{"compound": "α-quartz silicon dioxide", "system": "V_O, M_tot = 0 μ_B at q = 0, M_tot = 1 μ_B at q = -1", "method": "HISS", "remark": "the same atoms are lower as another defect; from an extrapolated curve; such values missed their lab check", "lattice relaxation energy in charge state -1, starting from the relaxed structure of charge state 0 [eV]": 1.87, "Huang–Rhys factor in charge state -1, starting from the geometry of charge state 0": 56}
{"compound": "zincblende cadmium(II) sulfide", "space_group": "No. 216", "system": "Moᵢ, growth conditions chosen to minimise the dopant's formation energy, Mo chemical potential 0 eV referenced to the element", "method": "r2SCAN with HSE06 band edges", "remark": "a lower state may be missing; an unsure finite-size correction; not checked against measurements", "defect formation energy of the +4 charge state for EF at the valence band edge [eV]": -0.69, "defect formation energy of the +3 charge state for EF at the valence band edge [eV]": -0.37, "defect formation energy at mid-gap [eV]": 2.79}
{"compound": "reaction CoCl* → Co* + Cl* on Si-terminated CoSi2(111) precovered with 2.7 Co per nm²", "system": "1.12 nm² surface supercell", "method": "harmonic transition-state theory on r2SCAN+rVV10//rev-vdW-DF2", "remark": "the same calculation in rev-vdW-DF2 missed its lab check on clean surfaces' barriers; may include the slab's own magnetism; the program warned about an electronic state", "log10(kf/s⁻¹) at 200 °C": 10.7, "log10(kf/s⁻¹) at 300 °C": 11.2, "log10(kf/s⁻¹) at 400 °C": 11.5, "log10 of the site-normalized backward rate constant in s⁻¹ at unit coverages, 300 °C": 13.1}
{"compound": "HBr/W(110)", "method": "rev-vdW-DF2", "change in zero-point energy upon adsorption [eV]": 0.03, "Bader charge on the adsorbate (net) [e]": 0.00, "ΔΦ_ads at an area of 1.14 nm² per adsorbate [eV]": -0.50, "highest unscaled harmonic adsorbate frequency ω_max [cm-1]": 2237}
{"compound": "bare amorphous InGaZnO4", "system": "O atom (bonded to H and C, and to Zn of the surface; donating an H bond to O) of intact adsorbed EtOH, coverage 0.86 per nm²", "method": "r2SCAN ΔSCF on r2SCAN+rVV10 geometries", "remark": "its lab check passed, but had no case like this; one small patch, and a learned potential made the glass", "O 1s core-level binding energy (CLBE, from the surface's pre-adsorption vacuum level, aligned to one measured peak) [eV]": 538.91, "O 1s BE shift from the substrate signal [eV]": 2.87, "O 1s initial-state shift vs. the substrate line [eV]": 1.55, "final-state contribution to the O 1s core-level shift relative to the substrate peak [eV]": 1.32}
{"compound": "Ru(0001), with a quarter layer of O in hcp hollows (2×2)", "system": "surface Ru atom (bonded to 9 Ru, and to Cl of the adsorbate; 1.2 Å below the adsorbate-free surface's top heavy atom; one of 2 alike) beside intact adsorbed HfCp2Cl2, coverage 0.99 per nm²", "method": "r2SCAN on r2SCAN+rVV10 geometries", "ground-state Bader charge of Ru [e]": 0.10, "Ru Bader charge (core-hole state, incl. hole charge) [e]": -0.19}
{"compound": "reaction Ni(CH3C(CH2)CH3)(tmeda)Cl* → Ni(tmeda)Cl* + CH3C(CH2)CH3* on Al/Ni-terminated NiAl(110)", "system": "tmeda: tetramethylethylenediamine", "method": "optB88-vdW//rev-vdW-DF2", "remark": "this method puts whole depositions too far uphill", "energy of reaction with all species adsorbed separately [eV]": -1.04}
{"compound": "wurtzite AlN", "space_group": "P63mc", "system": "Ge on Al's site next to interstitial N, charge 0", "method": "r2SCAN meta-GGA", "average Bader charge of 3 Al atoms 3.2 Å from the defect center [e]": 2.41, "average Bader charge of 2 N atoms 3.2 Å from the defect center [e]": -2.40, "average Bader charge of 2 Al atoms 3.7 Å from the defect center [e]": 2.41, "average Bader charge of 2 N atoms 4.4 Å from the defect center [e]": -2.41}